Simulation summary

formula  case  functional  Si–O interatomic distance for the new bond in the product structure [Å]
α-cristobalite SiO2(101) with 4.9 single silanols per nm²  reaction O-H* + Si2Cl6 → O-SiCl3* + SiHCl3 (first ligand exchange; SiCl3 = trichlorosilyl), 1.63 nm² cell  r2SCAN+rVV10  1.59